DFT results

| Compound | System | Theory | Remark | Xe 3d5/2 core-level binding energy (CLBE, from the surface's pre-adsorption vacuum level, aligned to one measured peak) [eV] |
|---|---|---|---|---|
| clean β-Si$_3$N$_4$(0001) surface | Xe atom (bonded to Si of the surface) of reacted XeF2 (split into Xe (on Si) and 2 × F (on Si)), at a coverage of 0.67/nm² | PBEsol ΔSCF on r²SCAN+rVV10 geometries | its lab check passed, but had no case like this; the surface is metastable, as it has a lower form; other products may be lower; less sure, as electrons probably drifted into a level that the hole pulls down | 676.10 |
| bare GaN(10-10) | Xe atom (bonded to 2 F) of intact adsorbed XeF2, coverage 1.01 per nm² | HSE06 ΔSCF on r²SCAN+rVV10 geometries | its lab check passed, but had no case like this; at best metastable, as a reacted form is lower; less sure, as electrons probably drifted into a level that the hole pulls down | 676.20 |